Relaxed structures from a DFT study of Sb on Ga's site in GaAl3P4 (P-43m)

They can include metastable forms and reference structures, such as a clean host or a free molecule. Learned potentials proposed many of the starting structures, and made any amorphous part.

A periodic cell (Al18Ga5P24Sb, charge +2), relaxed in r2SCAN:
48
Lattice="-5.4726 -5.4726 5.4726 -5.4726 5.4726 5.4726 -5.4726 0 -10.9453" pbc="T T T"
P -6.832 1.366 -6.833
Al -8.154 -2.694 -5.513
Ga -5.466 -0.005 -5.455
Al -8.163 2.706 -5.419
P -6.839 -1.364 -4.093
P -9.572 1.358 -4.108
P -9.496 -4.034 -4.035
Al -2.788 -0.047 -2.784
Al -10.976 -2.694 -2.692
Al -8.2 0.003 -2.731
Al -10.887 2.707 -2.7
Al -5.473 2.728 -2.73
P -6.835 -4.091 -1.372
P -9.559 -1.368 -1.37
P -4.127 -1.362 -1.37
P -12.297 1.364 -1.367
P -6.845 1.374 -1.371
P -9.574 4.113 -1.356
Al -8.207 -2.743 -0.003
Ga -10.915 -0.001 0.002
Ga -5.5 0 -0.01
Al -8.207 2.729 -0.002
P -9.581 -4.091 1.366
P -12.287 -1.362 1.363
P -6.856 -1.368 1.364
P -1.447 -1.437 1.442
P -9.571 1.374 1.365
P -4.117 1.363 1.36
P -6.84 4.114 1.351
Al -5.439 -2.694 2.685
Al -8.214 0.004 2.724
Al -10.942 2.729 2.724
Al -5.526 2.706 2.693
Al -13.628 -0.047 2.777
Al -2.779 0.053 2.776
P -6.919 -4.034 4.028
P -9.577 -1.363 4.086
P -4.11 -1.371 4.108
P -6.843 1.361 4.1
Ga -10.949 -0.004 5.448
Al -8.253 2.706 5.414
Al -8.261 -2.693 5.506
Ga -5.471 0.015 5.468
P -6.832 -1.371 6.83
P -9.584 1.365 6.829
Al -8.163 0.052 8.163
P -9.496 -1.439 9.496
Sb -10.944 0 10.942

A periodic cell (Al18Ga5P24Sb), relaxed in r2SCAN:
48
Lattice="-5.4726 -5.4726 5.4726 -5.4726 5.4726 5.4726 -5.4726 0 -10.9453" pbc="T T T"
P -6.813 1.335 -6.858
Al -8.164 -2.682 -5.469
Ga -5.449 -0.006 -5.496
Al -8.153 2.68 -5.47
P -6.809 -1.336 -4.103
P -9.573 1.371 -4.107
P -9.414 -3.924 -3.923
Al -13.631 0.001 -2.773
Al -2.782 0.001 -2.788
Al -10.951 -2.681 -2.687
Al -5.476 -2.735 -2.735
Al -8.206 0.006 -2.741
Al -10.935 2.692 -2.693
P -4.097 -1.376 -1.386
P -6.84 1.374 -1.383
P -9.56 4.09 -1.371
P -6.822 -4.085 -1.332
P -9.577 -1.326 -1.347
P -12.319 1.353 -1.338
Al -8.214 -2.716 -0.003
Sb -16.388 -0.006 -0.021
Ga -10.945 0.003 0.034
Ga -5.477 -0.013 -0.042
Al -8.206 2.724 0
P -9.596 -4.087 1.333
P -6.851 -1.336 1.35
P -4.109 1.341 1.321
P -12.327 -1.368 1.378
P -9.579 1.377 1.381
P -6.849 4.097 1.368
Al -10.948 -2.732 2.729
Al -5.477 -2.688 2.694
Al -8.217 0.005 2.741
Al -5.483 2.679 2.678
Al -13.638 0.006 2.789
Al -2.778 0.011 2.755
P -7.011 -3.94 3.95
P -3.917 3.891 3.908
P -4.114 -1.369 4.113
P -9.611 -1.339 4.101
P -6.845 1.37 4.101
Al -8.258 -2.681 5.477
Ga -10.959 0.002 5.493
Ga -5.464 0.012 5.461
Al -8.257 2.69 5.462
P -6.812 -1.362 6.813
P -9.596 1.345 6.862
P -6.986 3.947 6.983

A periodic cell (Al18Ga5P24Sb, atomic moments summing to 0.8 μB), relaxed in r2SCAN:
48
Lattice="-5.4726 -5.4726 5.4726 -5.4726 5.4726 5.4726 -5.4726 0 -10.9453" pbc="T T T"
P -6.806 1.351 -6.853
Al -8.168 -2.673 -5.481
Ga -5.441 0.004 -5.48
Al -8.15 2.692 -5.45
Sb -10.927 5.253 -5.462
P -6.815 -1.336 -4.105
P -9.577 1.367 -4.111
P -9.488 -3.958 -4.019
Al -2.749 0.02 -2.754
Al -10.949 -2.675 -2.7
Al -5.47 -2.73 -2.742
Al -8.208 0.006 -2.742
Al -10.919 2.69 -2.682
P -6.84 -4.08 -1.363
P -4.094 -1.362 -1.385
P -9.573 -1.335 -1.351
P -6.846 1.384 -1.381
P -9.563 4.109 -1.38
P -12.317 1.352 -1.333
Al -8.208 -2.721 -0.002
Ga -10.938 0.004 0.031
Ga -5.475 0.004 -0.04
Al -8.209 2.737 -0.003
P -6.84 -1.335 1.343
P -4.099 1.353 1.325
P -9.576 -4.079 1.359
P -12.321 -1.36 1.376
P -9.572 1.383 1.376
P -6.853 4.111 1.372
Al -10.947 -2.729 2.736
Al -5.469 -2.679 2.697
Al -13.665 0.018 2.749
Al -8.207 0.006 2.733
Al -5.5 2.689 2.671
Al -2.778 0.031 2.77
P -3.934 3.918 3.926
P -6.919 -3.97 4.021
P -4.113 -1.358 4.11
P -9.598 -1.337 4.097
P -6.84 1.368 4.102
Al -8.269 2.69 5.443
Al -8.245 -2.678 5.47
Ga -10.972 0.004 5.471
Ga -5.473 -0.004 5.468
P -6.832 -1.359 6.829
P -9.61 1.35 6.847
P -7.011 3.922 7.008
Al -8.167 0.029 8.168

A periodic cell (Al18Ga5P24Sb, charge -2), relaxed in r2SCAN with forces of up to 0.10 eV/Å left:
48
Lattice="-5.4726 -5.4726 5.4726 -5.4726 5.4726 5.4726 -5.4726 0 -10.9453" pbc="T T T"
Al -8.233 0.027 -8.167
P -9.572 -1.348 -6.821
P -6.79 1.35 -6.844
Ga -5.452 -0.012 -5.489
Al -8.233 -2.748 -5.416
Al -8.125 2.685 -5.444
P -9.596 -4.089 -4.109
P -6.831 -1.356 -4.109
P -12.287 -1.345 -4.098
P -9.567 1.369 -4.099
P -4.111 1.356 -4.118
P -12.512 3.866 -3.836
Al -10.891 -2.744 -2.75
Al -13.633 0.033 -2.754
Al -5.489 -2.737 -2.737
Al -8.204 -0.005 -2.736
Al -2.713 -0.009 -2.715
Al -10.917 2.681 -2.652
P -14.786 -1.595 -1.562
P -6.865 -4.087 -1.366
P -4.11 -1.381 -1.383
P -9.58 -1.349 -1.356
P -6.839 1.374 -1.389
P -9.545 4.1 -1.365
P -12.312 1.357 -1.306
Al -8.224 -2.728 0.002
Ga -10.952 -0.014 0.033
Ga -5.462 0.003 -0.046
Al -8.202 2.727 0
P -6.839 -1.323 1.32
P -4.105 1.354 1.337
P -12.315 -1.366 1.407
P -9.575 1.366 1.383
P -6.846 4.095 1.362
Al -10.931 -2.736 2.734
Al -5.45 -2.645 2.687
Al -8.201 -0.02 2.747
Al -13.718 0.067 2.71
Al -5.481 2.727 2.73
P -7.053 -3.787 3.891
P -9.621 -1.324 4.116
P -6.84 1.349 4.104
Sb -5.914 5.023 5.028
Al -8.252 -2.643 5.502
Ga -10.994 0.008 5.477
Ga -5.472 -0.011 5.47
Al -8.22 2.72 5.463
P -9.61 1.346 6.842

A periodic cell (Al18Ga5P24Sb, charge +1, atomic moments summing to 0.5 μB), relaxed in r2SCAN with forces of up to 0.13 eV/Å left:
48
Lattice="-5.4726 -5.4726 5.4726 -5.4726 5.4726 5.4726 -5.4726 0 -10.9453" pbc="T T T"
P -9.581 -1.36 -6.831
P -6.818 1.359 -6.847
Al -8.154 -2.684 -5.495
Ga -10.938 0.02 -5.476
Ga -5.45 0.005 -5.476
Al -8.155 2.703 -5.445
P -12.294 -1.36 -4.12
P -6.818 -1.343 -4.102
P -9.566 1.372 -4.107
P -9.454 -3.977 -3.988
P -12.426 3.986 -3.988
Al -13.632 0.036 -2.772
Al -2.774 -0.016 -2.783
Al -10.957 -2.681 -2.692
Al -5.468 -2.732 -2.744
Al -8.198 0.009 -2.737
Al -10.905 2.704 -2.695
P -6.822 -4.083 -1.354
P -4.106 -1.363 -1.379
P -9.562 -1.342 -1.358
P -6.837 1.38 -1.379
P -9.562 4.109 -1.365
P -12.298 1.362 -1.35
Al -8.201 -2.723 -0.003
Sb -16.407 0.001 0.001
Ga -10.924 0.006 0.024
Ga -5.48 0.003 -0.026
Al -8.203 2.731 -0.003
P -4.106 1.361 1.345
P -9.579 -4.082 1.35
P -12.301 -1.362 1.373
P -6.841 -1.346 1.356
P -9.567 1.382 1.376
P -6.843 4.11 1.359
Al -10.938 -2.733 2.738
Al -5.446 -2.687 2.691
Al -8.206 0.008 2.732
Al -5.501 2.703 2.688
Al -13.628 -0.014 2.779
Al -2.772 0.037 2.767
P -6.947 -3.986 3.993
P -9.585 -1.345 4.095
P -6.838 1.371 4.101
Al -8.251 2.703 5.438
Al -8.25 -2.685 5.491
Ga -10.951 0.002 5.47
P -9.585 1.358 6.842
P -9.452 -1.488 9.452

A periodic cell (Al18Ga5P24Sb, charge -1, atomic moments summing to 0.4 μB), relaxed in r2SCAN with forces of up to 0.19 eV/Å left:
48
Lattice="-5.4726 -5.4726 5.4726 -5.4726 5.4726 5.4726 -5.4726 0 -10.9453" pbc="T T T"
P -6.805 1.323 -6.861
Al -8.234 -2.74 -5.462
Ga -5.465 -0.025 -5.495
Al -8.13 2.663 -5.453
P -9.601 -4.091 -4.115
P -6.842 -1.373 -4.117
P -9.578 1.358 -4.106
P -4.136 1.373 -4.137
P -12.502 3.871 -3.843
Al -10.944 -2.739 -2.754
Al -13.643 0.015 -2.771
Al -2.761 0.029 -2.759
Al -5.482 -2.739 -2.742
Al -8.213 -0.01 -2.749
Al -10.926 2.664 -2.654
Al -5.48 2.737 -2.743
P -14.797 -1.594 -1.546
P -6.881 -4.083 -1.381
P -9.598 -1.356 -1.382
P -4.093 -1.373 -1.385
P -6.855 1.377 -1.392
P -9.557 4.088 -1.367
P -12.325 1.335 -1.317
Ga -5.48 0.002 -0.06
Al -8.24 -2.723 -0.015
Ga -10.959 -0.025 0.026
Al -8.203 2.73 0.01
P -6.862 -1.317 1.31
P -4.111 1.347 1.317
P -12.331 -1.374 1.39
P -9.584 1.366 1.369
P -6.848 4.106 1.385
Al -5.485 -2.644 2.668
Al -13.718 0.026 2.715
Al -8.215 -0.001 2.741
Al -5.466 2.703 2.704
Al -2.787 0.01 2.77
P -7.052 -3.807 3.9
P -4.131 -1.358 4.113
P -9.639 -1.319 4.101
P -6.846 1.372 4.102
Sb -5.756 5.163 5.195
Al -8.277 -2.641 5.475
Ga -11.009 0.016 5.465
Ga -5.482 -0.005 5.462
Al -8.249 2.698 5.48
P -6.831 -1.353 6.822
P -9.63 1.343 6.845

A periodic cell (Al18Ga5P24Sb, charge -1, atomic moments summing to 0.4 μB), relaxed in r2SCAN:
48
Lattice="-5.4726 -5.4726 5.4726 -5.4726 5.4726 5.4726 -5.4726 0 -10.9453" pbc="T T T"
P -6.796 1.367 -6.892
Al -8.142 -2.617 -5.532
Ga -5.408 0.042 -5.52
Al -8.184 2.73 -5.535
Sb -10.553 5.116 -5.122
P -6.782 -1.287 -4.154
P -9.579 1.397 -4.154
P -9.353 -3.759 -3.935
Al -5.477 -2.709 -2.778
Al -8.211 0.025 -2.79
Al -2.691 0.056 -2.751
Al -10.962 2.73 -2.758
Al -10.948 -2.622 -2.72
P -9.567 -1.294 -1.357
P -4.096 -1.348 -1.443
P -12.313 1.364 -1.37
P -6.835 1.387 -1.422
P -9.568 4.127 -1.434
Ga -5.46 0.001 -0.074
Al -8.221 2.749 -0.06
Al -8.183 -2.702 -0.037
Ga -10.943 0.031 0.011
P -9.536 -4.067 1.332
P -12.325 -1.351 1.336
P -6.818 -1.34 1.328
P -9.572 1.403 1.349
P -4.098 1.364 1.271
P -6.873 4.111 1.314
P -1.627 -1.563 1.488
Al -5.506 2.693 2.608
Al -10.935 -2.716 2.689
Al -5.494 -2.739 2.718
Al -8.206 0.011 2.692
Al -2.782 0.04 2.719
Al -13.661 0.055 2.707
P -6.79 -4.114 4.097
P -9.569 -1.354 4.064
P -4.122 -1.335 4.068
P -12.275 1.384 4.098
P -6.845 1.376 4.055
Al -8.172 -2.74 5.393
Ga -5.463 0.016 5.431
Al -8.289 2.692 5.396
Ga -10.945 -0.014 5.452
P -6.824 -1.339 6.774
P -9.612 1.352 6.805
Al -8.171 0.033 8.122
P -9.417 -1.561 9.273

A periodic cell (Al18Ga5P24Sb, charge -2), relaxed in r2SCAN with forces of up to 0.20 eV/Å left:
48
Lattice="-5.4726 -5.4726 5.4726 -5.4726 5.4726 5.4726 -5.4726 0 -10.9453" pbc="T T T"
P -6.852 1.298 -6.884
P -9.56 4.021 -6.841
Ga -5.479 -0.054 -5.565
Al -8.179 -2.755 -5.496
Al -8.204 2.688 -5.545
P -4.151 1.317 -4.214
P -6.803 -1.396 -4.133
P -9.545 1.316 -4.134
P -9.419 -4.018 -3.968
P -12.44 3.86 -3.948
Al -2.789 -0.05 -2.872
Al -10.971 -2.767 -2.752
Al -8.196 -0.052 -2.771
Al -13.708 -0.082 -2.703
Al -10.925 2.614 -2.727
P -9.585 -1.379 -1.385
P -4.068 -1.404 -1.4
P -12.315 1.299 -1.353
P -6.831 1.351 -1.442
P -9.55 4.027 -1.396
Ga -5.472 0.002 -0.087
Al -8.213 -2.752 -0.034
Ga -10.945 -0.046 0.008
Al -8.181 2.68 -0.018
P -12.299 -1.43 1.349
P -6.825 -1.341 1.263
P -4.138 1.328 1.33
P -6.828 4.045 1.345
P -9.561 1.324 1.361
Al -5.448 -2.7 2.62
Al -10.897 -2.759 2.705
Al -13.632 -0.067 2.738
Al -8.196 -0.064 2.725
Al -2.765 -0.038 2.7
Al -10.921 2.707 2.718
Al -5.42 2.704 2.74
P -7.229 -3.733 3.609
P -9.584 -1.387 4.124
P -4.127 -1.41 4.105
P -6.836 1.331 4.071
P -12.3 1.353 4.095
Ga -10.96 -0.027 5.449
Al -8.166 -2.802 5.516
Ga -5.48 -0.018 5.461
Al -8.22 2.633 5.464
Sb -5.999 -4.993 5.698
P -6.837 -1.36 6.837
P -9.591 1.296 6.838

A periodic cell (Al36Ga11P48Sb, charge +2), relaxed in r2SCAN:
96
Lattice="5.4726 10.9453 5.4726 5.4726 5.4726 -10.9453 -5.4726 10.9453 -5.4726" pbc="T T T"
Al 0.051 13.637 -13.632
P 1.373 15.047 -12.295
Al 2.689 8.26 -10.896
Ga 0.005 10.956 -10.941
Al 2.749 13.674 -10.93
Ga 0.005 16.426 -10.931
Al 2.731 19.151 -10.936
P 4.101 9.595 -9.572
P 1.37 12.319 -9.573
P -1.363 15.056 -9.578
P 4.103 15.052 -9.574
P 1.37 17.791 -9.569
P 4.104 20.52 -9.579
Al -2.692 10.995 -8.25
Al 2.694 5.523 -8.164
Al -0.003 8.228 -8.197
Al 5.428 8.257 -8.159
Al 2.728 10.957 -8.196
Al 0.015 13.697 -8.214
Al 5.46 13.673 -8.217
Al 2.736 16.418 -8.208
Al 5.462 19.153 -8.206
Al 2.736 21.883 -8.215
P 9.487 17.868 -6.929
P 4.099 6.849 -6.825
P 1.368 9.583 -6.835
P 6.847 9.583 -6.834
P -1.353 12.322 -6.847
P 4.099 12.321 -6.84
P 1.372 15.056 -6.84
P 6.822 15.051 -6.844
P 4.095 17.793 -6.842
P 1.368 20.529 -6.845
P 6.833 20.528 -6.848
P 4.092 23.26 -6.842
Al 2.748 2.755 -5.475
Ga 0.004 5.483 -5.467
Al 2.731 8.225 -5.457
Ga 5.461 10.949 -5.474
Ga 0.014 10.954 -5.467
Al 8.156 13.635 -5.521
Al -2.687 13.729 -5.518
Al 2.735 13.687 -5.473
Ga -0.002 16.421 -5.484
Ga 5.455 16.424 -5.473
Al 2.731 19.162 -5.48
Al -2.686 8.164 -5.421
P 1.372 6.846 -4.102
P -1.349 9.575 -4.1
P 4.106 9.584 -4.101
P 1.376 12.319 -4.102
P 6.834 12.312 -4.095
P -1.361 15.055 -4.098
P 4.1 15.056 -4.105
P 1.377 17.785 -4.111
P 6.824 17.794 -4.099
P 4.105 20.525 -4.111
P -4.016 12.39 -4.017
P 9.507 14.976 -4.036
Al 0.048 2.786 -2.782
Al -0.049 19.107 -2.788
Al -2.724 5.47 -2.723
Al 2.749 5.485 -2.744
Al 0.014 8.202 -2.723
Al 5.472 8.214 -2.738
Al -2.68 10.893 -2.68
Al 2.737 10.945 -2.736
Al 0.009 13.679 -2.74
Al 5.465 13.69 -2.741
Al 2.729 16.411 -2.737
P 1.373 4.122 -1.371
P -1.367 6.844 -1.367
P 4.105 6.849 -1.374
P 1.372 9.58 -1.369
P -1.362 12.329 -1.362
P 4.104 12.32 -1.377
P 1.367 15.048 -1.369
P 6.835 15.052 -1.367
P -1.374 17.776 -1.373
P 4.104 17.786 -1.381
P 1.438 20.448 -1.438
Sb 0.001 0.02 0
Ga 0.002 5.486 0.002
Al 2.729 8.201 -0.012
Ga -0.001 10.933 -0.001
Ga 5.472 10.951 -0.017
Al 2.739 13.68 -0.011
Ga -0.001 16.405 -0.001
P 1.369 6.846 1.368
P 4.101 9.579 1.35
P 1.359 12.33 1.359
P 6.846 12.321 1.353
P 4.097 15.056 1.361
P 1.373 17.773 1.372
Al 2.725 5.468 2.725
Al 2.68 10.897 2.681

A periodic cell (Al36Ga11P48Sb), relaxed in r2SCAN:
96
Lattice="5.4726 10.9453 5.4726 5.4726 5.4726 -10.9453 -5.4726 10.9453 -5.4726" pbc="T T T"
P 1.502 17.969 -14.911
Al 2.767 16.423 -13.648
P 1.364 15.055 -12.321
Al 2.712 8.245 -10.931
Al -2.73 13.676 -10.947
Al 2.735 13.683 -10.95
Ga -0.005 16.419 -10.944
Al 2.739 19.157 -10.938
P 4.106 9.593 -9.579
P 1.374 12.313 -9.586
P -1.368 15.047 -9.576
P 4.106 15.042 -9.581
P 1.371 17.785 -9.58
P 4.11 20.526 -9.577
Al -2.672 10.955 -8.279
Al 5.46 8.269 -8.163
Al 2.732 10.948 -8.208
Al 0.005 13.67 -8.221
Al 5.47 13.673 -8.21
Al 2.74 16.41 -8.219
Al -0.001 19.147 -8.21
Al 5.475 19.149 -8.214
Al 2.735 21.876 -8.203
Al 5.466 24.585 -8.164
Al 2.67 5.487 -8.146
P 1.382 15.028 -6.866
P 4.104 17.783 -6.855
P 6.846 20.527 -6.863
P 4.101 6.85 -6.844
P 1.367 9.577 -6.842
P 6.845 9.604 -6.811
P -1.374 12.321 -6.846
P 4.103 12.309 -6.843
P 6.837 15.045 -6.842
P 1.366 20.511 -6.841
P 4.101 23.23 -6.819
Ga -0.001 5.457 -5.457
Al 2.726 8.203 -5.469
Ga 0.001 10.949 -5.477
Al 8.147 13.629 -5.471
Al -2.694 13.738 -5.486
Al 2.738 13.671 -5.477
Ga 0.029 16.401 -5.502
Ga 5.469 16.418 -5.473
Al 2.748 19.151 -5.478
Ga 5.492 21.877 -5.485
Ga 5.45 10.936 -5.447
P 1.362 6.845 -4.1
P -1.379 9.586 -4.112
P 4.087 9.56 -4.096
P 1.369 12.314 -4.102
P 6.812 12.284 -4.085
P 4.109 15.037 -4.112
P -1.337 15.073 -4.105
P 1.389 17.751 -4.143
P 6.84 17.791 -4.106
P 4.14 20.516 -4.137
P 9.357 14.883 -3.907
Al 0.018 2.769 -2.762
Al 0.008 19.097 -2.805
Al -2.735 5.477 -2.742
Al 2.74 5.479 -2.743
Al -0.006 8.214 -2.742
Al 2.73 10.937 -2.735
Al 0.008 13.683 -2.735
Al 5.471 13.679 -2.728
Al -2.731 16.416 -2.735
Al 2.749 16.405 -2.744
Al 5.472 19.152 -2.736
P 1.578 20.339 -1.603
P 1.372 4.12 -1.372
P 4.109 6.836 -1.373
P -1.375 6.851 -1.378
P 1.366 9.57 -1.37
P 4.096 12.309 -1.372
P 1.373 15.054 -1.371
P -1.367 17.799 -1.372
P 4.137 17.753 -1.375
P -1.349 12.32 -1.349
P 6.818 15.039 -1.337
Ga 0.001 5.488 -0.005
Al 2.739 8.201 -0.007
Ga 0.006 10.936 0.005
Ga 5.476 10.943 -0.006
Al 2.737 13.678 -0.004
Ga 0.003 16.421 -0.002
Al 2.789 19.109 -0.015
Sb 0.037 21.81 0.026
P 1.375 6.842 1.37
P 4.108 9.57 1.361
P 1.365 12.31 1.358
P 6.843 12.316 1.365
P 4.091 15.052 1.369
P 1.369 17.803 1.363
Al 2.715 10.926 2.71
P 4.006 12.426 4.005

A periodic cell (Al36Ga11P48Sb, charge -1, atomic moments summing to 0.4 μB), relaxed in r2SCAN:
96
Lattice="5.4726 10.9453 5.4726 5.4726 5.4726 -10.9453 -5.4726 10.9453 -5.4726" pbc="T T T"
P 1.354 15.067 -12.329
Al 2.724 13.696 -10.963
Ga -0.009 16.419 -10.95
Al 2.742 19.159 -10.945
P 4.086 9.594 -9.593
P 1.371 12.319 -9.597
P -1.377 15.048 -9.585
P 4.103 15.049 -9.592
P 1.367 17.79 -9.587
P 4.11 20.524 -9.576
Al 5.448 8.295 -8.17
Al 2.727 10.952 -8.222
Al -0.003 13.672 -8.231
Al 5.463 13.678 -8.219
Al 2.74 16.417 -8.227
Al 5.487 19.151 -8.214
Al 2.738 21.882 -8.201
Al 5.452 24.609 -8.193
P 4.095 6.851 -6.858
P 1.365 9.577 -6.855
P -1.382 12.324 -6.855
P 1.378 15.033 -6.878
P 6.83 15.048 -6.861
P 4.102 17.787 -6.857
P 6.864 20.512 -6.856
P 6.837 9.614 -6.805
P 4.097 12.312 -6.844
P 1.361 20.514 -6.846
P 4.11 23.227 -6.818
Al 2.718 8.2 -5.48
Ga -0.002 10.947 -5.486
Al 8.124 13.627 -5.491
Al 2.731 13.677 -5.482
Al -2.693 13.768 -5.502
Ga 0.034 16.411 -5.508
Ga 5.472 16.415 -5.479
Al 8.246 19.125 -5.512
Al 2.748 19.159 -5.479
Ga 5.506 21.865 -5.492
Al 2.733 24.615 -5.48
Ga 5.442 10.938 -5.443
Sb -5.088 10.548 -5.089
P 1.354 6.846 -4.106
P -1.38 9.595 -4.123
P 4.072 9.561 -4.1
P 1.361 12.317 -4.109
P 6.803 12.281 -4.085
P 4.103 15.041 -4.116
P -1.328 15.087 -4.114
P 1.391 17.755 -4.146
P 6.841 17.799 -4.124
P 4.145 20.518 -4.137
P -3.919 12.598 -3.925
P 9.297 14.857 -3.913
Al 2.728 5.478 -2.751
Al -0.014 8.223 -2.753
Al -0.015 19.101 -2.826
Al 2.783 21.907 -2.823
Al 5.466 8.205 -2.745
Al 2.722 10.944 -2.737
Al -2.725 10.967 -2.729
Al 0.001 13.686 -2.735
Al 5.47 13.687 -2.729
Al 2.748 16.41 -2.739
Al 8.126 16.435 -2.694
Al 5.47 19.142 -2.743
P 1.562 20.331 -1.652
P 1.356 4.124 -1.39
P 4.104 6.838 -1.381
P -1.386 6.857 -1.391
P 1.358 9.576 -1.374
P 4.092 12.313 -1.374
P 1.371 15.052 -1.369
P -1.376 17.795 -1.381
P 4.133 17.754 -1.367
P -1.343 12.316 -1.346
P 6.813 15.046 -1.332
Ga -0.012 5.485 -0.013
Al 2.73 8.205 -0.015
Ga 5.471 10.942 -0.003
Ga 0.019 10.951 0.015
Al 2.735 13.679 0.008
Ga 0 16.422 -0.004
Ga 5.457 16.391 0.03
Al 2.755 19.137 -0.025
P 1.365 6.843 1.36
P 4.087 9.577 1.352
P 1.388 12.303 1.383
P 6.827 12.326 1.364
P 4.094 15.038 1.387
P 1.361 17.801 1.357
Al 2.733 5.47 2.728
Al 2.726 16.415 2.72
Al 2.774 10.965 2.771
Al 5.44 13.653 2.768
P 4.145 12.275 4.138

A periodic cell (Al36Ga11P48Sb, charge +1, atomic moments summing to 0.5 μB), relaxed in r2SCAN:
96
Lattice="5.4726 10.9453 5.4726 5.4726 5.4726 -10.9453 -5.4726 10.9453 -5.4726" pbc="T T T"
Al 0.02 13.639 -13.629
P 1.366 15.054 -12.307
P 4.101 23.266 -12.315
Al 2.696 8.259 -10.917
Ga 0.006 10.946 -10.947
Al 2.74 13.682 -10.938
Ga -0.004 16.423 -10.937
Al 2.733 19.155 -10.934
P 4.105 9.59 -9.575
P 1.37 12.315 -9.579
P -1.371 15.052 -9.576
P 4.103 15.053 -9.577
P 1.368 17.788 -9.573
P 4.102 20.528 -9.576
Al -2.68 10.973 -8.264
Al 2.679 5.501 -8.152
Al -0.001 8.217 -8.204
Al 5.446 8.263 -8.158
Al 2.733 10.954 -8.203
Al 0.009 13.687 -8.217
Al 5.463 13.678 -8.212
Al 2.734 16.415 -8.21
Al 5.466 19.153 -8.212
Al 2.73 21.884 -8.206
P 6.832 20.533 -6.854
P 4.097 6.849 -6.837
P 1.37 9.58 -6.842
P 6.845 9.596 -6.82
P -1.365 12.323 -6.847
P 4.101 12.318 -6.84
P 1.373 15.043 -6.848
P 6.831 15.052 -6.841
P 4.101 17.789 -6.848
P 1.364 20.522 -6.839
P 4.092 23.247 -6.827
Al 2.74 2.744 -5.472
Ga -0.002 5.473 -5.465
Al -2.685 8.167 -5.453
Al 2.728 8.214 -5.463
Ga 0.007 10.95 -5.475
Ga 5.454 10.945 -5.46
Al 8.153 13.637 -5.491
Al -2.687 13.736 -5.498
Al 2.736 13.682 -5.473
Ga 0.012 16.418 -5.489
Ga 5.464 16.424 -5.471
Al 2.737 19.156 -5.481
P 1.366 6.843 -4.102
P -1.363 9.581 -4.105
P 4.096 9.571 -4.099
P 1.371 12.315 -4.105
P 6.822 12.302 -4.091
P 4.105 15.05 -4.107
P -1.348 15.069 -4.1
P 1.381 17.775 -4.122
P 6.838 17.794 -4.101
P 4.12 20.517 -4.124
P -3.99 12.449 -3.988
P 9.43 14.926 -3.962
Al 0.028 2.787 -2.776
Al -0.021 19.108 -2.792
Al -2.733 5.476 -2.732
Al 2.741 5.482 -2.739
Al 0.007 8.209 -2.731
Al 5.472 8.209 -2.736
Al -2.695 10.923 -2.694
Al 2.733 10.943 -2.737
Al 0.01 13.682 -2.738
Al 5.464 13.683 -2.734
Al 2.738 16.411 -2.741
P 1.509 20.398 -1.517
P 1.37 4.117 -1.368
P -1.373 6.85 -1.372
P 4.105 6.845 -1.371
P 1.368 9.58 -1.368
P -1.361 12.327 -1.36
P 4.096 12.316 -1.372
P 6.821 15.044 -1.351
P 1.369 15.054 -1.369
P 4.118 17.774 -1.379
Ga 0 5.488 0.001
Al 2.733 8.205 -0.008
Ga -0.002 10.941 -0.001
Ga 5.474 10.953 -0.009
Al 2.733 13.68 -0.005
Ga -0.001 16.415 0
Sb 0.006 21.871 0.007
P 1.371 6.848 1.372
P 4.104 9.58 1.358
P 1.359 12.318 1.36
P 6.843 12.321 1.367
P 4.091 15.06 1.361
P 1.369 17.793 1.368
Al 2.733 5.474 2.734
Al 2.696 10.917 2.697
P 3.996 12.434 3.996

A periodic cell (Al18Ga5P24Sb), relaxed in r2SCAN with forces of up to 0.20 eV/Å left:
48
Lattice="-5.4726 -5.4726 5.4726 -5.4726 5.4726 5.4726 -5.4726 0 -10.9453" pbc="T T T"
P -6.956 -1.515 -9.335
Al -8.24 0.048 -8.142
P -9.571 -1.361 -6.822
P -6.807 1.364 -6.831
Ga -10.942 -0.008 -5.472
Ga -5.475 -0.03 -5.477
Al -8.246 -2.775 -5.436
Al -8.12 2.694 -5.406
P -9.668 -4.186 -4.193
P -12.291 -1.355 -4.093
P -6.851 -1.383 -4.1
P -9.565 1.362 -4.094
P -4.135 1.374 -4.121
Al -10.912 -2.774 -2.772
Al -2.764 0.025 -2.759
Al -13.619 0.054 -2.765
Al -8.196 -0.005 -2.729
Al -10.879 2.687 -2.643
P -14.816 -1.504 -1.477
P -6.875 -4.084 -1.389
P -9.576 -1.375 -1.385
P -4.099 -1.365 -1.372
P -6.837 1.383 -1.374
P -12.303 1.362 -1.325
P -9.536 4.107 -1.347
Al -8.226 -2.731 -0.007
Ga -10.938 -0.028 0.007
Ga -5.479 0.001 -0.036
Al -8.188 2.737 0.02
P -6.852 -1.337 1.335
P -4.099 1.347 1.34
P -12.299 -1.355 1.406
P -9.57 1.366 1.366
P -6.831 4.116 1.385
Al -10.935 -2.725 2.749
Al -5.438 -2.644 2.68
Al -13.728 0.036 2.696
Al -8.199 0.013 2.742
Al -10.945 2.733 2.732
Al -5.451 2.714 2.715
P -6.979 -3.852 3.97
P -9.598 -1.323 4.111
P -6.823 1.372 4.117
Sb -5.987 4.961 4.965
Al -8.261 -2.642 5.517
Ga -10.998 0.016 5.454
Al -8.23 2.716 5.485
P -9.609 1.354 6.841
